DFT results

| Crystal | Symmetry | Functional | Calculated band gap [eV] |
|---|---|---|---|
| trigonal CaGa2Al2As4 | No. 164 | PBE | 0.27 |
| orthorhombic Cs2CoSiO4 | No. 36 | PBE | 1.06 |
| rhombohedral Hf2TiNi9 | No. 166 | r2SCAN | 0.00 |
| rhombohedral rubidium germyl (RbGeH3) | No. 160 | HSE06 | 2.72 |